DFT results

Within LAK, SnGe in F-43m is found to have a DOS near EF (about ±0.4 eV) of 0.036 states/eV per atom. A Te-on-Sb substitution (TeSb) in Al2PSb in P-4m2, No. 115 (on 1 of 8 sublattice sites) was studied in PBE+D3(BJ) (remark: doubtful), where its ΔE_sub equals -0.03 eV. Within r2SCAN, the (110) surface of Ba2YNbO6 in Fm-3m (6.0 Å film) is found to have a surface energy per unit area of 1.34 J/m². The (0001) surface of ilmenite-type ZnSnO3 in R-3 (9.5 Å film) was studied in PBE, where its EA equals 4.92 eV. tungsten mononitride in P63mc, No. 186 was studied in PBEsol, where its unit-cell parameter a equals 2.889 Å, its length of lattice vector c equals 6.414 Å, its density equals 14.17 g/cm3, its mean distance to the closest neighbouring atom equals 1.990 Å and its shortest interatomic contact equals 1.990 Å. Measurements on WN (hexagonal, P-6m2) find a density of 15940 kg/m³. A neutral vacant Cu site (VCu) in copper thiogallate in Pmn21, No. 31 (32 atoms per supercell) was studied in PBE, where its DOS near EF (about ±0.4 eV) equals 0.132 states/eV per atom. Within optB88-vdW, a neutral Si vacancy (next to 1 Ge, 1 Si and 2 Sn) in Sn2GeSi5 in P-42m (32-atom cell, from the pure elements) (remark: doubtful: it includes the strain energy of another functional's geometry) is found to have a defect formation enthalpy ΔHf of 1.59 eV. Within PBEsol, WTiGe2Si2 in F222, No. 22 is found to have an atomic volume of 14.3 A^3/atom. An O-on-N substitution (ON) (site 2 of 2) in δ3-molybdenum mononitride (x_O = 12.5%) was studied in PBEsol, where its DOS near EF (about ±0.4 eV) equals 0.379 states/eV per atom. Within LDA+U, Fe substituting for Ga in zinc-blende GaAs in F-43m (1 in 16) is found to have a maximum local spin moment of 3.606 μ_B. the Zn2Mg3O5(010) surface in Immm, No. 71 (6.4 Å thick film) was studied in MACE-MPA-0 (machine-learned potential), where its surface energy per unit area equals 0.75 J/m². the InScYN3(110) surface in I4mm, No. 107 (4.7 Å thick film) was studied in PBEsol, where its EA equals 3.02 eV. Within revPBE, a (110) film of GaSb (about 9 Å thick) is found to have an EA of 3.79 eV. Within HSE03, HgCdSSe in Pmm2, No. 25 (remark: doubtful) is found to have a computed width of the largest electronic gap close to EF of 0.590 eV. Within PBEsol, the InSc2N3(110) surface in I4/mmm, No. 139 (9.2 Å thick film) is found to have an EA of 3.09 eV. Within PBE+D3(BJ), a 2D sheet of TaSSe in P63mc, No. 186 (3-layer slab) is found to have a DOS near EF (about ±0.2 eV) of 0.793 states/eV per atom. Within PBE, Al2VSc in Pmmm, No. 47 (remark: doubtful: it includes the strain energy of another functional's geometry) is found to have a formation energy from the elements of -0.26 eV per atom. A sheet of HfSe2 was studied in LDA, where its computed energy band gap equals 0.38 eV. the ScRbO2(11-20) surface in R-3m, No. 166 (4.8 Å thick film) was studied in LDA, where its computed energy band gap equals 2.09 eV. A neutral W vacancy in NbW2CN2 in C2 (24-atom cell, from the pure elements) was studied in PET-OMat-S (machine-learned potential), where its defect formation enthalpy ΔHf equals 1.13 eV. Within PBEsol, the (100) surface of Al2B3N5 in C2 (6.3 Å film) is found to have a mean distance to the closest neighbouring atom of 1.534 Å, a slab thickness d between the centres of the outermost atoms of 5.142 Å and a shortest interatomic contact of 1.442 Å. the Be3MgO4(010) surface in Cm, No. 8 (7.1 Å thick film) was studied in PBE, where its mean distance to the closest neighbouring atom equals 1.636 Å, its slab thickness d between the centres of the outermost atoms equals 6.090 Å and its shortest interatomic contact equals 1.534 Å. Within PBE, a Ga-on-Si substitution (GaSi) in Si2CGe in P-4m2, No. 115 (x_Ga = 12.5%) is found to have a DOS near EF (about ±0.4 eV) of 0.163 states/eV per atom. Within PBE, Al6Co2RhRu3 in P2/m, No. 10 (remark: doubtful: it includes the strain energy of another functional's geometry) is found to have a formation energy from the elements of -0.69 eV per atom.